Sn2BiTl3Te6 (C2/m, no. 12), Mössbauer signal from 119Sn nuclei; r²SCAN+rVV10; Sn isomer shift relative to CaSnO3 or SnO2 2.87 mm/s; quadrupolar splitting for Sn -0.10 mm/s; zz component of the Sn electric-field-gradient tensor in its principal axis system 1.17 ×10²¹ V/m²; ηQ(Sn) 0.69
KSnAsS5 (Pbam), 119Sn Mössbauer spectrum; r²SCAN+rVV10; Sn isomer shift relative to CaSnO3 or SnO2 1.33 mm/s; quadrupolar splitting for Sn -0.18 mm/s; zz component of the Sn electric-field-gradient tensor in its principal axis system 2.09 ×10²¹ V/m²; ηQ(Sn) 0.30
La2SnAs4 (P-4m2), 119Sn Mössbauer spectrum; r²SCAN+rVV10; Sn isomer shift relative to CaSnO3 or SnO2 2.78 mm/s; quadrupolar splitting for Sn 0.29 mm/s; zz component of the Sn electric-field-gradient tensor in its principal axis system -3.52 ×10²¹ V/m²; ηQ(Sn) 0.00
Y2Pd6Sn (P-3m1), 119Sn Mössbauer spectrum; r2SCAN; Sn isomer shift relative to CaSnO3 or SnO2 1.58 mm/s; quadrupolar splitting for Sn 1.08 mm/s; zz component of the Sn electric-field-gradient tensor in its principal axis system -13.0 ×10²¹ V/m²; ηQ(Sn) 0.00
SnPO4F (Pnma, no. 62), Mössbauer signal from 119Sn nuclei; r2SCAN; Sn isomer shift relative to CaSnO3 or SnO2 -0.28 mm/s; quadrupolar splitting for Sn -1.52 mm/s; zz component of the Sn electric-field-gradient tensor in its principal axis system 18.2 ×10²¹ V/m²; ηQ(Sn) 0.19
Sn2Ag15Ba2 (R-3m, no. 166), Mössbauer signal from 119Sn nuclei; r2SCAN; Sn isomer shift relative to CaSnO3 or SnO2 2.27 mm/s; quadrupolar splitting for Sn 1.12 mm/s; zz component of the Sn electric-field-gradient tensor in its principal axis system -13.5 ×10²¹ V/m²; ηQ(Sn) 0.00
SnRhSc (P6_3/mmc, no. 194), Mössbauer signal from 119Sn nuclei; r2SCAN; Sn isomer shift relative to CaSnO3 or SnO2 1.60 mm/s; quadrupolar splitting for Sn -2.16 mm/s; zz component of the Sn electric-field-gradient tensor in its principal axis system 26.0 ×10²¹ V/m²; ηQ(Sn) 0.00
C8H16O6S4Sn (C2/c, no. 15), Mössbauer signal from 119Sn nuclei; r²SCAN+rVV10; Sn isomer shift relative to CaSnO3 or SnO2 0.71 mm/s; quadrupolar splitting for Sn -1.42 mm/s; zz component of the Sn electric-field-gradient tensor in its principal axis system 15.6 ×10²¹ V/m²; ηQ(Sn) 0.78
Sn4CuRh (I4_1/amd, no. 141), Mössbauer signal from 119Sn nuclei; r2SCAN; Sn isomer shift relative to CaSnO3 or SnO2 2.09 mm/s; quadrupolar splitting for Sn 0.52 mm/s; zz component of the Sn electric-field-gradient tensor in its principal axis system -5.80 ×10²¹ V/m²
Tl2ZnSnBr6 (R-3), 119Sn Mössbauer spectrum; r²SCAN+rVV10; Sn isomer shift relative to CaSnO3 or SnO2 4.15 mm/s; quadrupolar splitting for Sn -0.19 mm/s; zz component of the Sn electric-field-gradient tensor in its principal axis system 2.27 ×10²¹ V/m²; ηQ(Sn) 0.00
SnPt2Ca2 (Immm, no. 71), Mössbauer signal from 119Sn nuclei; r2SCAN; Sn isomer shift relative to CaSnO3 or SnO2 1.66 mm/s; quadrupolar splitting for Sn 0.63 mm/s; zz component of the Sn electric-field-gradient tensor in its principal axis system -7.09 ×10²¹ V/m²; ηQ(Sn) 0.67
NiPtSn (P21/m), 119Sn Mössbauer spectrum; r2SCAN; Sn isomer shift relative to CaSnO3 or SnO2 1.46 mm/s; quadrupolar splitting for Sn 0.55 mm/s; zz component of the Sn electric-field-gradient tensor in its principal axis system -6.53 ×10²¹ V/m²; ηQ(Sn) 0.39
ThSnCl6 (P-31c), 119Sn Mössbauer spectrum; r²SCAN+rVV10; Sn isomer shift relative to CaSnO3 or SnO2 4.36 mm/s; quadrupolar splitting for Sn 0.03 mm/s; zz component of the Sn electric-field-gradient tensor in its principal axis system -0.39 ×10²¹ V/m²; ηQ(Sn) 0.00
BiSn2La (P4/mmm, no. 123), Mössbauer signal from 119Sn nuclei; r²SCAN+rVV10; Sn isomer shift relative to CaSnO3 or SnO2 2.55 mm/s; quadrupolar splitting for Sn -1.40 mm/s; zz component of the Sn electric-field-gradient tensor in its principal axis system 16.8 ×10²¹ V/m²; ηQ(Sn) 0.00
SnPdCe (P-62m, no. 189), Mössbauer signal from 119Sn nuclei; r2SCAN; Sn isomer shift relative to CaSnO3 or SnO2 1.83 mm/s; quadrupolar splitting for Sn -0.86 mm/s; zz component of the Sn electric-field-gradient tensor in its principal axis system 10.4 ×10²¹ V/m²; ηQ(Sn) 0.11
Sn2AuAs (R-3m, no. 166), Mössbauer signal from 119Sn nuclei; r2SCAN; Sn isomer shift relative to CaSnO3 or SnO2 2.51 mm/s; quadrupolar splitting for Sn 0.16 mm/s; zz component of the Sn electric-field-gradient tensor in its principal axis system -1.96 ×10²¹ V/m²; ηQ(Sn) 0.00
SnCrO4 (I-4m2, no. 119), Mössbauer signal from 119Sn nuclei; r2SCAN; Sn isomer shift relative to CaSnO3 or SnO2 0.10 mm/s; quadrupolar splitting for Sn -0.88 mm/s; zz component of the Sn electric-field-gradient tensor in its principal axis system 10.6 ×10²¹ V/m²; ηQ(Sn) 0.00
SnMgAgSe4 (Imma, no. 74), Mössbauer signal from 119Sn nuclei; r²SCAN+rVV10; Sn isomer shift relative to CaSnO3 or SnO2 1.51 mm/s; quadrupolar splitting for Sn 0.75 mm/s; zz component of the Sn electric-field-gradient tensor in its principal axis system -8.75 ×10²¹ V/m²; ηQ(Sn) 0.49
K2Sn2O3 (I213), 119Sn Mössbauer spectrum; r2SCAN; Sn isomer shift relative to CaSnO3 or SnO2 2.24 mm/s; quadrupolar splitting for Sn 1.81 mm/s; zz component of the Sn electric-field-gradient tensor in its principal axis system -21.8 ×10²¹ V/m²; ηQ(Sn) 0.00
V3SnS6 (P6_322, no. 182), Mössbauer signal from 119Sn nuclei; r2SCAN; Sn isomer shift relative to CaSnO3 or SnO2 3.74 mm/s; quadrupolar splitting for Sn 0.19 mm/s; zz component of the Sn electric-field-gradient tensor in its principal axis system -2.30 ×10²¹ V/m²; ηQ(Sn) 0.09
Y2Pd9Sn (P4/mmm), 119Sn Mössbauer spectrum; r2SCAN; Sn isomer shift relative to CaSnO3 or SnO2 1.73 mm/s; quadrupolar splitting for Sn 0.20 mm/s; zz component of the Sn electric-field-gradient tensor in its principal axis system -2.39 ×10²¹ V/m²; ηQ(Sn) 0.00
SnNi5Si (P4/mmm, no. 123), Mössbauer signal from 119Sn nuclei; r2SCAN; Sn isomer shift relative to CaSnO3 or SnO2 1.33 mm/s; quadrupolar splitting for Sn 0.17 mm/s; zz component of the Sn electric-field-gradient tensor in its principal axis system -2.06 ×10²¹ V/m²; ηQ(Sn) 0.00
ScNi4Sn (F-43m), 119Sn Mössbauer spectrum; r2SCAN; Sn isomer shift relative to CaSnO3 or SnO2 1.50 mm/s; quadrupolar splitting for Sn 0.00 mm/s
SnNiAs (Pmn2_1, no. 31), Mössbauer signal from 119Sn nuclei; r2SCAN; Sn isomer shift relative to CaSnO3 or SnO2 2.24 mm/s; quadrupolar splitting for Sn 0.97 mm/s; zz component of the Sn electric-field-gradient tensor in its principal axis system -11.6 ×10²¹ V/m²; ηQ(Sn) 0.05